First-principles data

Formula & Space group & Case & Functional & Remark & Result \\
\hline
TiSn2S2Se4 & #156 & +2% uniaxial strain along [11-20], other dimensions held & PBE+D3(BJ) & - & mean distance to the closest neighbouring atom 2.617 Å; distance from sulfur to the closest atom in its first coordination shell 2.580 Å; first-shell S bond distance (max.) 2.605 Å \\
BiSbSeTe2 & - & ultrathin sheet, +4% biaxial strain in its plane & DFT-PBEsol & - & mean distance to the closest neighbouring atom 3.030 Å; vertical distance between the top and bottom atoms 6.809 Å; distance from bismuth to the closest atom in its first coordination shell 3.052 Å; first-shell Bi bond distance (max.) 3.088 Å \\
cubic Laves phase Au2Na & - & on the lattice of Au2Bi & DFT-PBEsol & - & mean distance to the closest neighbouring atom 2.970 Å; ⟨dNN⟩ (Na site, 16-fold coordination) 3.329 Å \\
SrVO3 & #221 & on the lattice of SrMoO3 & DFT-PBE & - & mean distance to the closest neighbouring atom 2.164 Å; ⟨dNN⟩ (V site, 6-fold coordination) 1.998 Å \\
PbSnCl4 & - & ultrathin sheet, +4% uniaxial strain along a shortest lattice vector, other dimensions held & DFT-PBE & - & mean distance to the closest neighbouring atom 2.907 Å; vertical distance between the top and bottom atoms 2.883 Å; distance from tin to the closest atom in its first coordination shell 2.885 Å; first-shell Sn bond distance (max.) 2.926 Å \\
RuCoNi2Si8 & #8 & +1.8% shear strain between [100] and [010] & DFT-PBE & - & mean distance to the closest neighbouring atom 2.336 Å; distance from silicon to the closest atom in its first coordination shell 2.313 Å; first-shell Si bond distance (max.) 2.970 Å \\
ordered Cd0.5Zn0.5F2 & - & ultrathin sheet, +3.6% uniaxial strain along a shortest lattice vector, other dimensions held & DFT-PBEsol & - & mean distance to the closest neighbouring atom 2.086 Å; vertical distance between the top and bottom atoms 1.914 Å; distance from cadmium to the closest atom in its first coordination shell 2.238 Å; first-shell Cd bond distance (max.) 2.248 Å \\
MoCr2Ge6 & #21 & on the lattice of MoCr2Si6 & DFT-PBE & - & mean distance to the closest neighbouring atom 2.485 Å; ⟨dNN⟩ (Ge site, 10-fold coordination) 2.559 Å \\
Au2PdIn & #123 & -3% biaxial strain in the (001) plane, other dimensions held & DFT-PBEsol & - & mean distance to the closest neighbouring atom 2.793 Å; distance from indium to the closest atom in its first coordination shell 2.793 Å; first-shell In bond distance (max.) 2.849 Å \\
V3GeSe8 & - & ultrathin sheet, +4.8% biaxial strain in its plane & DFT-PBE & - & mean distance to the closest neighbouring atom 2.539 Å; vertical distance between the top and bottom atoms 2.947 Å; distance from selenium to the closest atom in its first coordination shell 2.521 Å; first-shell Se bond distance (max.) 2.644 Å \\
Ta2O5 & #25 & +2.25% shear strain between [001] and [100] & DFT-r2SCAN & - & mean distance to the closest neighbouring atom 1.931 Å; distance from oxygen to the closest atom in its first coordination shell 1.912 Å; first-shell O bond distance (max.) 2.144 Å \\
TaTiSi2 & R-3m & on the lattice of WTiSi2 & DFT-PBEsol & - & mean distance to the closest neighbouring atom 2.491 Å; ⟨dNN⟩ (Ta site, 6-fold coordination) 2.530 Å \\
ordered W0.75Mo0.25O3 & #99 & at 4 GPa & DFT-PBEsol & doubtful & mean distance to the closest neighbouring atom 1.809 Å; distance from molybdenum to the closest atom in its first coordination shell 1.703 Å \\
SrCaVO4 & #107 & +4.5% shear strain between [110] and [001] & DFT (LDA) & - & mean distance to the closest neighbouring atom 2.018 Å; distance from strontium to the closest atom in its first coordination shell 2.344 Å; first-shell Sr bond distance (max.) 2.634 Å \\
Pb2OF2 & #12 & on the lattice of Sn2OF2 & r2SCAN+rVV10 & - & mean distance to the closest neighbouring atom 2.203 Å; mean first-shell distance at the Pb site 2.283 Å \\
BiAsSeTe2 & - & ultrathin sheet & DFT-PBE & - & mean distance to the closest neighbouring atom 2.937 Å; vertical distance between the top and bottom atoms 6.986 Å; lattice parameter along the a axis 4.158 Å; ⟨dNN⟩ (As site, 6-fold coordination) 2.879 Å \\
BiSb3SeTe5 & #160 & +3% uniaxial strain along [1-100], other dimensions held & PBE+D3(BJ) & - & mean distance to the closest neighbouring atom 3.021 Å; distance from antimony to the closest atom in its first coordination shell 2.850 Å; first-shell Sb bond distance (max.) 3.209 Å \\
HfGe3O8 & #71 & on the lattice of HfTi3O8 & DFT-PBE & - & mean distance to the closest neighbouring atom 1.951 Å; ⟨dNN⟩ (Ge site, 6-fold coordination) 1.978 Å \\
MnP-type PtGe & - & +3.6% shear strain between [001] and [100] & DFT-PBE & - & mean distance to the closest neighbouring atom 2.508 Å; distance from platinum to the closest atom in its first coordination shell 2.478 Å; first-shell Pt bond distance (max.) 3.042 Å \\
Mg2CoZnO4 & P4mm & on the lattice of Mg2CdZnO4 & DFT-PBEsol & - & mean distance to the closest neighbouring atom 2.183 Å; ⟨dNN⟩ (Co site, 6-fold coordination) 2.196 Å \\
TiTaCo2Al8 & #44 & +3% biaxial strain in the (001) plane, other dimensions held & DFT-PBEsol & - & mean distance to the closest neighbouring atom 2.612 Å; distance from titanium to the closest atom in its first coordination shell 2.680 Å; first-shell Ti bond distance (max.) 3.140 Å \\
rhombohedral Bi & - & +1.5% biaxial strain in the (0001) plane, other dimensions held & DFT-PBEsol & - & mean distance to the closest neighbouring atom 3.098 Å; distance from bismuth to the closest atom in its first coordination shell 3.098 Å; first-shell Bi bond distance (max.) 3.492 Å \\
Hg6SSe5 & #8 & on the lattice of Cd6SSe5 & DFT-r2SCAN & - & mean distance to the closest neighbouring atom 2.612 Å; ⟨dNN⟩ (Hg site, 4-fold coordination) 2.641 Å \\
ZrW5N6 & #12 & on the lattice of ZrNb5N6 & DFT-PBEsol & - & mean distance to the closest neighbouring atom 2.101 Å; ⟨dNN⟩ (W site, 6-fold coordination) 2.214 Å \\